According to r2SCAN with HSE06 band edges, Ni on Ba's site in tetragonal BaTiO3 (space group P4mm) (remark: further charges may be stable; By its imaginary polar vibration the perfect crystal would distort at 0 K, and these numbers are for the undistorted form) has a zero-phonon line for electron capture in charge state +1 of 1.76 eV, a lattice relaxation energy for electron capture by the +1 charge state of 0.82 eV, a ⟨ħω⟩ (e⁻ capture, initial q = +1) of 66 meV, a S (Huang–Rhys, lower bound) for e⁻ capture at q = +1 of 12.5, a classical ΔE_b for nonradiative electron capture at charge +1 of 0.27 eV and a luminescence band maximum for radiative capture of an electron by the defect with charge +1 of 0.94 eV.
According to r2SCAN with HSE06 band edges, the V_Sr defect in B1 F1 N2 Sr2 (space group Pnma) (4c site (0.18, 0.25, 0.52)) (remark: further charges may be stable) has a zero-phonon line for electron capture in charge state -1 of 2.48 eV, a lattice relaxation energy for electron capture by the -1 charge state of 0.70 eV, a ⟨ħω⟩ (e⁻ capture, initial q = -1) of 51 meV, a S (Huang–Rhys, lower bound) for e⁻ capture at q = -1 of 13.8, a classical ΔE_b for nonradiative electron capture at charge -1 of 1.13 eV and a luminescence band maximum for radiative capture of an electron by the defect with charge -1 of 1.78 eV.
At the r2SCAN with HSE06 band edges level, Ti on In's site in In2TiO5 (space group Pnma) (site 4c at 0.17 0.25 0.74) (remark: further charges may be stable) shows a ZPL for capture of a valence-band hole (initial charge state 0) of 3.06 eV, an E_rel (h⁺ capture at q = 0) of 0.82 eV, a mean phonon energy of the q → q + 1 hole-capture transition with q = 0 of 69 meV, a lower-bound Huang-Rhys factor for capture of a hole by the defect with charge 0 of 11.9, a classical barrier for nonradiative hole capture in charge state 0 of 1.53 eV and an E_em (radiative h⁺ capture, initial charge 0) of 2.24 eV.
According to r2SCAN with HSE06 band edges, the O_i defect in Ba1 O2 Sr1 (space group R-3m) has a ZPL for capture of a valence-band hole (initial charge state -2) of 2.16 eV, an E_rel (h⁺ capture at q = -2) of 1.19 eV, a mean phonon energy of the q → q + 1 hole-capture transition with q = -2 of 25 meV, a lower-bound Huang-Rhys factor for capture of a hole by the defect with charge -2 of 47.9, a classical barrier for nonradiative hole capture in charge state -2 of 0.20 eV and an E_em (radiative h⁺ capture, initial charge -2) of 0.97 eV.
According to r2SCAN with HSE06 band edges, the N_i defect in orthorhombic tantalum(V) nitride has a zero-phonon line for electron capture in charge state +1 of 1.21 eV, a lattice relaxation energy for electron capture by the +1 charge state of 0.89 eV, a ⟨ħω⟩ (e⁻ capture, initial q = +1) of 64 meV, a S (Huang–Rhys, lower bound) for e⁻ capture at q = +1 of 14.0 and a classical ΔE_b for nonradiative electron capture at charge +1 of 0.03 eV.
According to r2SCAN with HSE06 band edges, the V_Se defect in Hf2 O5 Se2 Y2 (space group I4/mmm) (remark: further charges may be stable) has a zero-phonon line for electron capture in charge state +2 of 1.62 eV, a lattice relaxation energy for electron capture by the +2 charge state of 0.60 eV, a ⟨ħω⟩ (e⁻ capture, initial q = +2) of 42 meV, a S (Huang–Rhys, lower bound) for e⁻ capture at q = +2 of 14.1, a classical ΔE_b for nonradiative electron capture at charge +2 of 0.44 eV and a luminescence band maximum for radiative capture of an electron by the defect with charge +2 of 1.03 eV.
At the r2SCAN+rVV10 with HSE06 band edges level, N on S's site in rock-salt BaS (space group Fm-3m) (remark: further charges may be stable) shows a ZPL for capture of a valence-band hole (initial charge state -1) of 2.09 eV, an E_rel (h⁺ capture at q = -1) of 0.62 eV, a mean phonon energy of the q → q + 1 hole-capture transition with q = -1 of 18 meV, a lower-bound Huang-Rhys factor for capture of a hole by the defect with charge -1 of 33.4, a classical barrier for nonradiative hole capture in charge state -1 of 0.88 eV and an E_em (radiative h⁺ capture, initial charge -1) of 1.47 eV.
According to r2SCAN with HSE06 band edges, the V_H defect in neodymium hydroxide sulfate (space group P21/c) has a zero-phonon line for electron capture in charge state 0 of 5.04 eV, a lattice relaxation energy for electron capture by the 0 charge state of 1.62 eV, a ⟨ħω⟩ (e⁻ capture, initial q = 0) of 54 meV, a S (Huang–Rhys, lower bound) for e⁻ capture at q = 0 of 29.8, a classical ΔE_b for nonradiative electron capture at charge 0 of 1.81 eV and a luminescence band maximum for radiative capture of an electron by the defect with charge 0 of 3.42 eV.
At the r2SCAN with HSE06 band edges level, the V_Sb defect in Ir1 Sb2 (space group P21/c) (site multiplicity 4, Wyckoff letter e, coordinates 0.35 0.13 0.62) (remark: further charges may be stable) shows a ZPL for capture of a valence-band hole (initial charge state -1) of 0.40 eV, an E_rel (h⁺ capture at q = -1) of 0.07 eV, an E_em (radiative h⁺ capture, initial charge -1) of 0.34 eV and a spectral width of the emission at room temperature (h⁺ capture, initial q = -1) of 0.14 eV.
At the r2SCAN with HSE06 band edges level, the N_S defect in Ga1 S5 Sc1 Sr2 (space group Cmc21) (on the 4a site, fractional coordinates 0, 0.05, 0.64) shows a zero-phonon line for electron capture in charge state 0 of 2.02 eV, a lattice relaxation energy for electron capture by the 0 charge state of 0.74 eV, a ⟨ħω⟩ (e⁻ capture, initial q = 0) of 35 meV, a S (Huang–Rhys, lower bound) for e⁻ capture at q = 0 of 21.3, a classical ΔE_b for nonradiative electron capture at charge 0 of 0.55 eV and a luminescence band maximum for radiative capture of an electron by the defect with charge 0 of 1.28 eV.
According to r2SCAN with HSE06 band edges, Li on Sr's site in SrCa3O4 (space group Pm-3m) (remark: further charges may be stable) has a zero-phonon line for electron capture in charge state 0 of 4.11 eV, a lattice relaxation energy for electron capture by the 0 charge state of 0.97 eV, a ⟨ħω⟩ (e⁻ capture, initial q = 0) of 48 meV, a S (Huang–Rhys, lower bound) for e⁻ capture at q = 0 of 20.1, a classical ΔE_b for nonradiative electron capture at charge 0 of 2.54 eV and a luminescence band maximum for radiative capture of an electron by the defect with charge 0 of 3.14 eV.
According to r2SCAN with HSE06 band edges, the N_As defect in icosahedral boron arsenide (B6As) has a ZPL for capture of a valence-band hole (initial charge state -1) of 2.41 eV, an E_rel (h⁺ capture at q = -1) of 0.64 eV, a mean phonon energy of the q → q + 1 hole-capture transition with q = -1 of 45 meV, a lower-bound Huang-Rhys factor for capture of a hole by the defect with charge -1 of 14.1, a classical barrier for nonradiative hole capture in charge state -1 of 1.24 eV and an E_em (radiative h⁺ capture, initial charge -1) of 1.78 eV.